At the LDA level, Cu7Ni (C2/m) (+2.4% biaxial strain parallel to (001), zero out-of-plane strain) shows a density of states within about 0.2 eV of the Fermi energy of 0.366 states/eV per atom, an E_strained − E_unstrained of 17.20 meV/atom and a ⟨σ∥⟩ (tension positive) of 9.976 GPa.
According to WC, SnAuZnLi (F-43m) (under 4.5 GPa pressure) has a density of states within about 0.2 eV of the Fermi energy of 0.226 states/eV per atom and a Fermi velocity averaged over the Fermi surface of 10.74 10⁵ m/s.
At the PBE level, delta-TaN (Fm-3m) shows a density of states within about 0.2 eV of the Fermi energy of 0.425 states/eV per atom, a Hill-averaged shear modulus GH of 123.6 GPa, a Hill-averaged Young's modulus of 329.8 GPa, a c11 of 710.7 GPa, a c12 of 140.8 GPa and a c44 of 65.15 GPa. As measured, TaN (hcp) has a Young's modulus of 575.6 GPa.
According to PW91, silver antimony sulfide (AgSbS2) (Pmmm) (under biaxial strain of +2.4% in the (001) plane) has a density of states within about 0.2 eV of the Fermi energy of 0.557 states/eV per atom and a Fermi velocity averaged over the Fermi surface of 5.035 10⁵ m/s.
At the LDA level, ZrCoN2 (R-3m) (remark: not the ground state) shows a density of states within about 0.2 eV of the Fermi energy of 0.718 states/eV per atom, a Fermi velocity averaged over the Fermi surface of 2.964 10⁵ m/s, a spin polarisation near the Fermi level of 48.43 % and a largest local spin magnetic moment μ_spin of 0.514 Bohr magnetons.
According to LDA, MoWN2 (P63/mmc) (+3% [1-100] uniaxial strain) has a density of states within about 0.2 eV of the Fermi energy of 0.367 states/eV per atom and an applied uniaxial stress (σ > 0 for tension) of 15.25 GPa.
At the PBEsol level, SnAlAg2 (P-6m2) (remark: doubtful) shows a density of states within about 0.2 eV of the Fermi energy of 0.301 states/eV per atom.
At the optB88-vdW level, ReMoS3Se (P3m1) (under biaxial strain of -1% in the (0001) plane) shows a density of states within about 0.2 eV of the Fermi energy of 0.362 states/eV per atom.